Simulation summary

compound & system & functional & remark & result \\
\hline
Cu (111), bare & reaction CH3S* + H2O → MeSH + OH* at a full inhibitor layer of methanethiol (bound by MeSH → CH3S* + ½ H2; 6.1 per nm²), 1.48 nm² cell & r²SCAN+rVV10 & - & net Bader charge of the reacting S atom at the TS -0.28 e; net Bader charge of the reacting O atom at the TS -1.19 e; net Bader charge of the reacting H atom at the TS 0.34 e \\
bare TiN(100) & reaction [CH3S]* + Ru(tmm)(CO)3 → [CH3S]Ru(tmm)(CO)2* + CO (Ru(tmm)(CO)3 = tricarbonyl(trimethylenemethane)ruthenium) at a full inhibitor layer of methanethiol (bound by MeSH → CH3S* + ½ H2; 6.2 per nm²), less one molecule per cell,, 1.78 nm² cell & r²SCAN+rVV10 & an unconfirmed saddle & net Bader charge of the reacting S atom at the TS -0.46 e; net Bader charge of the reacting Ru atom at the TS 0.84 e; net Bader charge of the reacting C atom at the TS 1.04 e \\
disordered RuO$_{2}$ adlayer on Ru(0001) with surface OH coverage of 3.8 per nm² (model of native RuOx on Ru) & reaction [C4H9S]* + Ru(tmm)(CO)3 → [C4H9S]Ru(tmm)(CO)2* + CO (Ru(tmm)(CO)3 = tricarbonyl(trimethylenemethane)ruthenium) at a full inhibitor layer of butanethiol (bound by BuSH + OH* → C4H9S* + H2O; 3.8 per nm²), less one molecule per cell,, 1.57 nm² cell & r²SCAN+rVV10 & an unconfirmed saddle; one patch of a glass that a learned potential made; the reference layer relaxed to a lower form & net Bader charge of the reacting S atom at the TS -0.15 e; net Bader charge of the reacting Ru atom at the TS 0.82 e; net Bader charge of the reacting C atom at the TS 1.14 e \\
a-HfO$_{2}$ with a surface OH coverage of 6.7 per nm² & reaction [CH3S]* + HfCp(NMe2)3 → NMe2* + [CH3S]Hf(C5H5)(NMe2)2 (HfCp(NMe2)3 = (cyclopentadienyl)tris(dimethylamido)hafnium) at a full inhibitor layer of methanethiol (bound by MeSH + OH* → CH3S* + H2O; 3.3 per nm²), less one molecule per cell,, 1.19 nm² cell & r²SCAN+rVV10 & one patch of a glass that a learned potential made & net Bader charge of the reacting S atom at the TS -0.65 e; net Bader charge of the reacting N atom at the TS -1.24 e \\